Crystal  Space group  Method  Remark  Energy of mixing from AsOF and SbOF in the P21 structure [meV/atom]
Sb3AsO4F4  P1  HSE06+D3(BJ)  doubtful: it includes the strain energy of another functional's geometry  0.226